Calculated properties

According to DFT-PBE, TiSiC2 (space group P3m1) has an incompressibility of 182 GPa.
According to Stillinger-Weber (force field), ordered Zn0.75Hg0.25S0.25Te0.75 (space group P3m1, no. 156) has an incompressibility of 63 GPa.
At the PET-OMat-S (machine-learned potential) level, NiRh4Al5 (space group P4/m, no. 83) shows an incompressibility of 180 GPa.
At the DFT (LDA) level, tungsten trisulfide (space group Pm-3m, no. 221) shows an incompressibility of 110 GPa.